Computed values

At the DFT (PBEsol) level, SnGe2SiO8 [Cmmm] (-1.6% uniaxial strain along [010]) shows a hole mass (harmonic mean over directions) of 1.346 m_e, an energy relative to the unstrained cell of 3.673 meV/atom and a uniaxial stress, positive in tension of -7.248 GPa.

At the DFT (PBEsol) level, K3TaSeTe3 [R3m] shows a hole mass (harmonic mean over directions) of 0.643 m_e.

At the mBEEF level, Y2ZnSnN4 [Pm] (remark: doubtful) shows a hole mass (harmonic mean over directions) of 0.245 m_e.

At the PBEsol+U level, Zn3V2O8 [C2/m] shows a hole mass (harmonic mean over directions) of 2.117 m_e.

At the DFT (PBEsol) level, Ba2Sr2Se3Te [Pmmm] (-2% biaxial strain in the (001) plane) shows a hole mass (harmonic mean over directions) of 0.371 m_e, an energy relative to the unstrained cell of 7.519 meV/atom and a mean in-plane stress, positive in tension of -1.665 GPa.

According to DFT (PBEsol), Au2Al2GeO6 [C2/m] has a hole mass (harmonic mean over directions) of 1.823 m_e.

At the HSE06 hybrid DFT level, SnPtO4 [Cmmm] (remark: doubtful) shows a hole mass (harmonic mean over directions) of 1.481 m_e.

At the DFT-LDA level, R-diniobium pentoxide (uniaxial strain ε = -1.2% along [001]) shows a hole mass (harmonic mean over directions) of 1.961 m_e, an energy relative to the unstrained cell of 2.055 meV/atom and a uniaxial stress, positive in tension of -3.725 GPa.

According to rMGGAC, Ga2Al4P3Sb3 [P-4m2] (-2.4% (001) biaxial strain) has a hole mass (harmonic mean over directions) of 0.274 m_e.

At the r2SCAN+SOC level, Cs2InBr5 [P4/mmm] (remark: doubtful) shows a hole mass (harmonic mean over directions) of 1.292 m_e.

At the mBJ level, ordered Sn0.2Ge0.8Te [Cm] (uniaxial strain ε = -1% along [100]) (remark: doubtful: the gap is so narrow that the bands may be inverted) shows a hole mass (harmonic mean over directions) of 0.053 m_e.

At the SCAN level, Rb3NbO4 [I-42m] (+1.5% (100) biaxial strain) shows a hole mass (harmonic mean over directions) of 4.128 m_e.

According to r2SCAN meta-GGA, Mg2SnO4 (magnesium orthostannate) [C2/m] has a hole mass (harmonic mean over directions) of 2.535 m_e.

At the DFT-LDA level, SiC (carborundum) [P3m1] (+1.5% [11-20]/[0001] shear strain) shows a hole mass (harmonic mean over directions) of 0.641 m_e, an energy relative to the unstrained cell of 1.187 meV/atom and a shear stress of 2.480 GPa. When unstrained SiC (alpha, wurtzite, P63mc) is measured, the hole mass is 1 m_e (300 K).

At the r2SCAN+D3(BJ) level, C18H12N2O2 [P-1] shows a hole mass (harmonic mean over directions) of 3.050 m_e.

According to v2-sregTM, Zn2InPN4 [I-4] (remark: doubtful) has a hole mass (harmonic mean over directions) of 1.007 m_e.

At the DFT (PBEsol) level, titanite-type CaGe2O5 [C2/c] (+1.2% biaxial strain in the (100) plane) shows a hole mass (harmonic mean over directions) of 2.660 m_e, an energy relative to the unstrained cell of 2.799 meV/atom and a mean in-plane stress, positive in tension of 3.591 GPa.

According to DFT (PBEsol), rhombohedral BiFeO3 [R3c] (+5.4% shear strain between [0001] and [11-20]) (remark: doubtful: two programs disagree under PBEsol) has a hole mass (harmonic mean over directions) of 2.611 m_e.

At the DFT (PBEsol) level, Sb7O5F11 [C2] (remark: doubtful) shows a hole mass (harmonic mean over directions) of 3.529 m_e.

At the SCAN level, wolframite-type magnesium wolframate [P2/c] (uniaxial strain ε = -1% along [010]) (remark: doubtful) shows a hole mass (harmonic mean over directions) of 3.924 m_e.

According to r2SCAN+D3(BJ), C7H5Br2NO2 [P-1] (uniaxial [010] strain of +2%, laterally clamped) has a hole mass (harmonic mean over directions) of 2.820 m_e, an energy relative to the unstrained cell of 0.405 meV/atom and a uniaxial stress, positive in tension of 0.519 GPa.

At the r2SCAN meta-GGA level, Al4ZrGeS10 [Amm2] (-1% (100) biaxial strain) shows a hole mass (harmonic mean over directions) of 0.582 m_e, an energy relative to the unstrained cell of 1.832 meV/atom and a mean in-plane stress, positive in tension of -1.374 GPa.

At the r2SCAN meta-GGA level, Ga4Al3Sb3As4 [Imm2] shows a hole mass (harmonic mean over directions) of 0.151 m_e.

According to SCAN, Mg2CdSnO4 [Imm2] has a hole mass (harmonic mean over directions) of 0.485 m_e.